DFT results

compound & symmetry & observed & functional & computed bandgap [eV] \\
\hline
IrVO$_{4}$ & #4 & - & HSE & 0.51 \\
NH$_{4}$PBr$_{4}$ & #12 & - & r2SCAN+D4 & 3.37 \\
K$_{3}$CuF$_{6}$ & #225 & - & r²SCAN & 2.36 \\
monoclinic Ga$_{2}$Se$_{3}$ & - & band gap 1.98 eV (β, 300 K, indirect, optical absorption) & HSE & 2.14 \\